- Zr4SeS3 [I4mm]: r2SCAN (remark: doubtful) energy relative to the composition-weighted average of ZrS and ZrSe in their P4/nmm forms 16.62 meV per atom
- Zr2SeS [#74]: HSE06 (remark: doubtful) energy relative to the composition-weighted average of ZrS and ZrSe in their P4/nmm forms 29.83 meV per atom